According to r²SCAN, the Rh-Ir-Pd compound Rh4IrPd (#123) has an atomic volume of 14.0 A^3/atom. At the r²SCAN level, the Co-Ni-Pt compound Co5Ni6Pt (#65) shows an atomic volume of 11.1 A^3/atom. At the r2SCAN+rVV10 level, Am2(C2O4)3·6H2O (P-1) shows a C 2p electron count per atom (filled states) of 1.5, a centroid of the occupied C 2p PDOS (E_VBM = 0) of -7.03 eV, an O 2p electron count per atom (filled states) of 4.7 and a centroid of the occupied O 2p PDOS (E_VBM = 0) of -5.04 eV. According to r2SCAN+U, Mg3NiO4 (magnesium nickel oxide) (#221) has a mean net atomic charge of Mg from Bader analysis of 1.75 e, a mean net atomic charge of Ni from Bader analysis of 1.24 e and a mean net atomic charge of O from Bader analysis of -1.62 e. At the r²SCAN level, the Y-Ir-Ag compound Y2Ir2Ag (#71) (remark: metallic, and in good metals electrons carry most of the heat) shows an electronic heat conductivity λ_e at room temperature by the Wiedemann–Franz–Lorenz law of 26 W/m·K, a B/G ratio of 3.41, a P-wave velocity V_P of 4.00 km/s, a transverse sound velocity of 1.84 km/s, an average elastic wave velocity v_m of 2.07 km/s, a characteristic Debye temperature Θ of 224 K and a minimum lattice thermal conductivity of 0.57 W/m·K. According to r2SCAN+rVV10, TaOsTe4 (tantalum osmium telluride) (#31) has an Os 5d electron count per atom (filled states) of 7.1, a DOS-weighted average of E − E_F over occupied Os 5d states of -2.77 eV, a Ta 5d electron count per atom (filled states) of 4.0, a DOS-weighted average of E − E_F over occupied Ta 5d states of -2.69 eV, a Te 5s electron count per atom (filled states) of 1.8 and a DOS-weighted average of E − E_F over occupied Te 5s states of -11.46 eV. According to r²SCAN, SrPd2AsP (#107) has a P 3p electron count per atom (filled states) of 3.8 and a DOS-weighted average of E − E_F over occupied P 3p states of -4.21 eV. At the r2SCAN shifted to the HSE06 gap level, CsNa(NO3)2 (C2/c) shows a n(589 nm) at 18° from c of 1.45, a b-axis refractive index at 589 nm of 1.60 and a refractive index at 589 nm in a direction 43° from the a axis of 1.66.